Mo((CH3)3CN)(NH3) adsorbed on Mo/N-terminated β-Mo2N(001) / optB88-vdW//rev-vdW-DF2 (remark: the same calculation in rev-vdW-DF2 missed its lab check) / E_f (vs. Mo(s), CH4(g), NH3(g), H2(g)): 1.65 eV
CH2NCH2 adsorbed on Si-terminated PtSi(011) (axes b < a < c) / rev-vdW-DF2 (remark: this method missed its lab check) / reaction energy to form it from the gases CH4, NH3 and H2: 2.15 eV
Cl_O in low-density a-InGaZnO4 (4.75 g/cm³), O site originally coordinated by Ga (1.82 Å) and two In (2.06, 2.11 Å), E_F at the CBM, referenced to ½Cl2 and ½O2 / hybrid DFT (HSE06) (remark: a learned potential made the glass; not checked against measurements; one site in one model; a lower form of another sort isn't counted) / E^f (q = +1): 2.21 eV
F_O in amorphous In-Ga-Zn-O (In:Ga:Zn = 2:3:1), at an O site originally bonded to Ga at 1.86 Å, In at 2.05 Å, Ga at 2.23 Å, Fermi level at the conduction band minimum, against ½F2 and ½O2 / DFT (r2SCAN) (remark: a learned potential made the glass; not checked against measurements; one site in one model; may include the glass's own relaxation) / E^f (q = +1): -0.86 eV / E^f (q = -1): -0.14 eV
CH3CHCHC adsorbed on the Ru (10-15) facet / r²SCAN+rVV10//rev-vdW-DF2 (remark: the same calculation in rev-vdW-DF2 missed its lab check) / reaction energy of formation from gaseous CH4 and gaseous H2: 2.48 eV
SiClOH* on mixed Ru/Si-terminated RuSi(110) (CsCl structure) / RPBE//rev-vdW-DF2 (remark: the same calculation in rev-vdW-DF2 missed its lab check) / ΔE_form (ref. H2O(g), SiH4(g), HCl(g), H2(g)): -1.91 eV
RhI2 adsorbed on Rh(111) / optB88-vdW//rev-vdW-DF2 (remark: the same calculation in rev-vdW-DF2 missed its lab check) / formation energy (reference species: Rh(s), HI(g), H2(g)): -3.29 eV
SiI2OCH(CH2N(CH3)2)(CH3)/Si-terminated NiSi2(111) / rev-vdW-DF2 (remark: this method missed its lab check) / formation energy (against CH4(g), NH3(g), H2O(g), SiH4(g), HI(g) and H2(g)): 0.46 eV
CH3N(CH3)CH2CH(ads) on the mixed Ni–Si termination of NiSi(010) (unit cell edges b < a < c) / r²SCAN+rVV10//rev-vdW-DF2 (remark: the same calculation in rev-vdW-DF2 missed its lab check) / reaction energy to form it from the gases CH4, NH3 and H2: 2.63 eV
OH adsorbed on Mo(110) already carrying 2.7 CH2CHCH2 adsorbates per square nanometre, slab cell with a surface area of 1.12 nm² / RPBE//rev-vdW-DF2 (remark: the same calculation in rev-vdW-DF2 missed its lab check on clean surfaces) / reaction energy of formation from gaseous H2O and gaseous H2: -0.68 eV / E_ads − E_ads(clean surface), positive if weaker: 0.20 eV
SiH2F adsorbed on Si-terminated CoSi2(111) / RPBE//rev-vdW-DF2 (remark: the same calculation in rev-vdW-DF2 missed its lab check) / reaction energy to form it from the gases HF, SiH4 and H2: -1.43 eV
Al(N(CH3)3) adsorbed on Ni(111) / r²SCAN+rVV10//rev-vdW-DF2 (remark: the same calculation in rev-vdW-DF2 missed its lab check) / E_f (vs. Al(s), CH4(g), NH3(g), H2(g)): 0.98 eV